Crystal, Case, Method, Remark, Length of the O–Si bond [Å], O–Mo bond length to the adsorbate [Å]
amorphous SiO2 with 4.1 OH per nm², "surface O atom (bonded to Si, and to Mo of the adsorbate; 0.4 Å below the adsorbate-free surface's top heavy atom) beside the adsorbed product of the step O-H* + O-MoCl4* → (O)2MoCl3* + HCl (earlier: MoCl5 binds at O-H and loses Cl as HCl), coverage 0.69 per nm²", r²SCAN+rVV10, "one small patch, and a learned potential made the glass; the surface is metastable, as it has a lower form; the product may have lower forms", 1.63, 1.85